Simulation summary

Within HSE06-D3(BJ) on r2SCAN+rVV10 geometries, a bilayer of α-In2Se3 (fourfold side down) on α-In2Se3 (fourfold side up) midway between AcBbA BcCaB and AcBbA CaAbC stacking (under +4% biaxial strain, stacking listed bottom to top, anions in uppercase) (remark: not checked against measurements; sensitive to the layer spacing, which this method didn't relax) is found to have an interlayer sliding energy measured from the AcBbA BcCaB registry of 39.54 meV per unit cell.